DFT results

Pt<sub>3</sub>Fe<sub>3</sub>Co<sub>2</sub> in No. 115 by LDA => net spin moment 1.51 Bohr magnetons per atom
InAl<sub>3</sub>O<sub>6</sub> in No. 146 by PBEsol => unit-cell edge length a 4.965 Å, unit-cell edge length c 13.32 Å, ρ<sub>calc</sub> 5.111 g/cm³, average nearest-neighbor distance 1.898 Å
VHf<sub>2</sub>NbC<sub>4</sub> in No. 47 by LDA => calculated electronic band gap 0.00 eV
PdReTe4 in P-3m1 by rev-vdW-DF2 => average DOS within approximately ±0.2 eV of the Fermi level 0.925 states/eV per atom
W<sub>4</sub>Se<sub>7</sub>S, 2D sheet by PBE0@PBE => calculated min. direct gap 2.808 eV
BaPbHf2O6 in Pmm2 by SCAN => electron effective mass 0.93 m₀
Zn<sub>6</sub>Te<sub>5</sub>S in No. 157 by mBJ => electron effective mass 0.21 m₀
Sn3C2Ge in P3m1 by PET-OMat-S (machine-learned potential) => lowest q = 0 optical phonon frequency ν<sub>opt</sub> (minus sign if imaginary) 50.38 1/cm